DFT results

Formula & Space group & System & Functional & Remark & Result \\
\hline
orthorhombic RbFeO$_{2}$ & - & - & r2SCAN+U & - & computed direct gap E$_{g}$^dir 3.66 eV \\
FrDy2AlO5 & P2 & - & r2SCAN & 4f moments left out & magnetization M 0.00 μB/atom \\
rhombohedral Fe$_{6}$CN$_{3}$ & R3 & ISPIN = 1 & r2SCAN & - & computed energy band gap 0.00 eV \\
YMn2CmO3Te2 & No. 21 & - & r2SCANh & - & computed direct gap E$_{g}$^dir 2.10 eV; theoretical density 7.33 g/cc; energy relative to the most stable decomposition products 72 meV/atom \\
hexagonal Ca$_{2}$La$_{3}$V$_{3}$O$_{13}$ & P6$_{3}$/m & - & r2SCAN & - & theoretical density 4.69 g/cc; energy relative to the most stable decomposition products 47 meV/atom; energy of cohesion 6.42 eV per atom; DOS at E$_{F}$ 0.53 per eV per atom \\
CoAl2Si & I4/mmm & - & r2SCAN & the magnetic order is undecided & magnetization M 0.00 μB/atom \\
(21$\bar{3}$1) beta-TeO$_{3}$ surface & - & - & r2SCAN+rVV10 & - & E$_{surf}$ 1.54 J m⁻² \\
(100) orthorhombic WMnB surface & Fmmm & - & r2SCAN & - & E$_{surf}$ 2.84 J m⁻² \\
triclinic BiAlSe$_{2}$F$_{4}$ & P1 & - & PET-MAD, harmonic, on a structure that the potential relaxed and DFT didn't & - & lowest Γ-point optical phonon frequency from a machine-learned potential (negative if imaginary) 10 cm-1; highest zone-centre mode wavenumber from an ML force field neglecting LO/TO splitting 712 cm-1; lowest cell-doubling zone-boundary phonon frequency (MLIP, imaginary modes shown as negative) 4 cm-1; most negative phonon frequency (MLIP, 0 if no imaginary modes) 0 cm-1; maximum phonon frequency (machine-learning potential) 753 cm-1; first moment of the normalised phonon DOS from a machine-learned potential 258 cm-1 \\
monoclinic MoMnSb$_{2}$ & Cm & - & r2SCAN+rVV10 & - & theoretical density 7.46 g/cc; energy relative to the most stable decomposition products 61 meV/atom; energy of cohesion 3.83 eV per atom; DOS at E$_{F}$ 0.42 per eV per atom \\
Pt2CuGa & P4/mmm & - & r2SCAN & - & theoretical density 15.56 g/cc; energy relative to the most stable decomposition products 6 meV/atom; energy of cohesion 5.04 eV per atom; DOS at E$_{F}$ 0.19 per eV per atom \\
monoclinic Lu$_{2}$MgTaO$_{5}$N & P2$_{1}$ & - & r2SCANh & - & magnetization M 0.00 μB/atom \\
trigonal Cd$_{3}$SeS$_{2}$ & P$\bar{3}$m1 & - & r2SCAN+rVV10 & - & V/N 20.9 Å³ per atom \\
hexagonal Ni$_{5}$Zn & P6$_{3}$/mcm & - & r2SCAN & - & theoretical density 9.14 g/cc; energy relative to the most stable decomposition products 34 meV/atom; energy of cohesion 4.17 eV per atom; DOS at E$_{F}$ 1.03 per eV per atom \\
orthorhombic Ga$_{6}$B & Pma2 & - & r2SCAN & - & theoretical density 5.83 g/cc; energy relative to the most stable decomposition products 95 meV/atom; energy of cohesion 3.22 eV per atom; DOS at E$_{F}$ 0.17 per eV per atom \\
tetragonal KCuS & I4/mmm & - & r2SCAN+rVV10 & - & V/N 29.2 Å³ per atom \\